Calculated properties

transition-state theory on optB88-vdW//r2SCAN+rVV10 gives the reaction O-H* + Ru(PhEt)(Et-chd) → O-Ru(Et-chd)(PhEt·H)* (Ru(PhEt)(Et-chd) = (1-ethyl-1,4-cyclohexadiene)(ethylbenzene)ruthenium) on H/O/TiN(111) with a full O layer on the next-layer N sites and an H:O ratio of 1:3, H sitting on O (0.93 nm² cell, gas at 10 Pa) (remark: r2SCAN+rVV10 missed its lab check on sticking probabilities; a higher saddle may lie on the way; a structure isn't fully relaxed; crowded by its periodic images; the path runs on past a lower product; the product can fall back, so it assumes a further step that takes 1 s; with estimated vibrations) a log10 of the net rate per site in s⁻¹ at 150 °C, for this reaction in the absence of competing ones of -15.1, a log10 of the net rate per site in s⁻¹ at 250 °C, for this reaction in the absence of competing ones of -13.0, a log10 of the net rate per site in s⁻¹ at 350 °C, for this reaction in the absence of competing ones of -13.5 and a log10 of the net rate per site in s⁻¹ at 450 °C, for this reaction in the absence of competing ones of -14.0.